First-principles data

Crystal	Symmetry	Functional	Remark	Formation energy referenced to the I4/m phases of La2ScAlO6 and Bi2ScAlO6 [meV/atom]
LaBi3Sc2Al2O12	P-4	SevenNet-0 (machine-learned potential)	doubtful: the cell and its end members may not have kept one structure	3.875
LaBiScAlO6	I-4	SevenNet-0 (machine-learned potential)	-	3.072